DFT results

CsCu2NbSe2S2 in No. 9 by r2SCAN+rVV10 → enthalpy of formation -0.96 eV/atom
Na2HfGeO5 in No. 129 by DD-RSH-CAM with spin-orbit coupling → theoretical excess of the smallest direct bandgap over the fundamental bandgap at the DD-RSH-CAM level 0.03 eV
(211) La2Ni2Ga surface in No. 71, without spin polarization by r2SCAN meta-GGA → vacuum work function 2.99 eV
NaLiZr4N6 in P3112, (2-1-14) surface by r2SCAN meta-GGA → ionization potential (IP) 4.08 eV
Ca3SnO in No. 194 by HSE06 hybrid DFT → theoretical minimum direct band gap 0.80 eV, theoretical energy gap including spin-orbit interaction 0.71 eV
ScTi3Sn7SbO16 in No. 4 by r2SCAN meta-GGA → shear modulus μ 19 GPa, Young's modulus 53 GPa
Ni7CuGe4 in No. 6 by r2SCAN meta-GGA → calculated density 9.06 g/cc, energy relative to competing phases 31 meV atom⁻¹, E_coh 4.55 eV/atom, electronic density of states at the Fermi level N(E_F) 0.47 per eV per atom
(120) CsCuS4 surface in No. 19 by r2SCAN meta-GGA (remark: perhaps lowered by a distortion) → surface energy per unit area 0.27 J/m²
Sb3NF6 in No. 57 by r2SCAN+rVV10 → average volume per atom 15.3 Å³ per atom
Rb2MgIn7 in P-4m2 by r2SCAN+rVV10 → average surface energy of the equilibrium crystal shape 0.62 J/m², largest {hkl} Wulff area fraction 27 %, equilibrium crystal shape (ECS) flatness 1, elongation of the equilibrium crystal habit 1.07, sphericity of the Wulff shape 0.96, E_form (5 nm NP) -0.067 eV/atom
(01-12) Na4Sn2Ge3O12 surface in No. 167 by r2SCAN meta-GGA → surface energy per unit area 0.93 J/m²
K4Ti3Cl10 in No. 14 by r2SCAN+U → theoretical minimum direct band gap 1.93 eV